DFT results

Fe$_{2}$O$_{3}$ in Pnnm, orthorhombic was studied in hybrid DFT (HSE06), where its energy of the lowest non-ferromagnetic order relative to the ferromagnetic state equals -349 meV per magnetic atom. CoTe$_{3}$ in P2$_{1}$/c, monoclinic was studied in DFT (r2SCAN), where its net magnetic moment μ equals 0.1 μ_B/atom.